Computed values

Nb3Te (Pm-3n); r2SCAN; √⟨v_F²⟩: 5.39 10⁵ m/s; intraband plasma frequency for a-axis polarisation: 4.61 eV; ω_p,b: 4.61 eV; plasma frequency for light polarized along c: 4.61 eV